Computed values

When FePdPtScO6 (Cccm) is calculated with r2SCAN+U, the average volume per atom is 11.2 Å³ per atom.

When FeB2O4 (I-4, no. 82) is calculated with r2SCAN+U, the average volume per atom is 8.5 Å³ per atom.

We ran r2SCAN on Ti7NbN8 (P63/mmc) and found that its average volume per atom is 9.6 Å³ per atom.

We ran r2SCAN on Be3GeS5 (C2221, no. 20) and found that its average volume per atom is 16.8 Å³ per atom.

We ran r2SCAN on Zr6WN8 (Fm-3m, no. 225) and found that its average volume per atom is 12.3 Å³ per atom.

We ran r2SCAN+rVV10 on PdPt3Si4S4 (R3, no. 146) and found that its average volume per atom is 16.2 Å³ per atom.

When Po2Te3 (P3121) is calculated with PBEsol, the average volume per atom is 33.7 Å³ per atom.

We ran r2SCAN+rVV10 on Ge3Sb4Te3 (R3m, no. 160) and found that its average volume per atom is 29.0 Å³ per atom.

When ZnNi2SeO6 (R-3, no. 148) is calculated with r2SCAN+U, the average volume per atom is 10.3 Å³ per atom.

When osarsite (OsAsS) (P21/c, no. 14) is calculated with HSE06, the average volume per atom is 16.1 Å³ per atom.

We ran r2SCAN+rVV10 on ordered Ga0.5Al0.5S (R3m, no. 160) and found that its average volume per atom is 21.6 Å³ per atom.

We ran r2SCAN+rVV10 on LiBeSb (P63mc, no. 186) and found that its average volume per atom is 16.8 Å³ per atom.

When Mg2ScNbO6 (R3, no. 146) is calculated with r2SCAN, the average volume per atom is 11.0 Å³ per atom.

When Nb5Sn2Te2 (C2/m, no. 12) is calculated with r2SCAN+rVV10, the average volume per atom is 21.2 Å³ per atom.

We ran r2SCAN on La6YCd (R32, no. 155) and found that its average volume per atom is 34.5 Å³ per atom.

When CdSbAs (I212121, no. 24) is calculated with r2SCAN+rVV10, the average volume per atom is 27.6 Å³ per atom.